When the (110) surface of Sc5Co4Ga (P4/mmm) (8.8 Å film) is calculated with HSEsol (remark: doubtful), the spin polarization P close to the Fermi level is -1.35 %. We ran r²SCAN on a (100)-oriented surface of monoclinic ordered Rb0.5K0.5BiO2 (C2) (9.8 Å film) and found that its IP is 5.33 eV. We ran HSEsol on a (001)-oriented surface of tetragonal FeZn2 (I41/amd) (10.9 Å film) (remark: doubtful: it includes the strain energy of another functional's geometry) and found that its surface energy is 1.85 J/m^2. We ran PBEsol on neutral antisite aluminum on the hafnium sublattice in orthorhombic YHfNi2Al4 (Amm2) (32-atom cell, from the pure elements) and found that its formation enthalpy is 1.05 eV. We ran HISS on a (110)-oriented surface of cubic ordered Ta0.5Nb0.5W (Fm-3m) (11.3 Å film) and found that its workfunction is 5.01 eV. When a two-dimensional (2D) nanosheet of monoclinic ordered Hf0.4Zr0.6Se1.4Te0.6 (Cm) (1 layer) is calculated with r2SCAN+D3(BJ), the IP is 5.17 eV. We ran HSE06 on CdZn3S2Te2 (P3m1) and found that its calculated min. direct gap is 1.273 eV. When Te substituting for As in chalcopyrite CdSnAs2 (I-42d) (1 in 20) is calculated with LDA (remark: doubtful: it includes the strain energy of another functional's geometry), the substitution energy E_sub is 0.08 eV.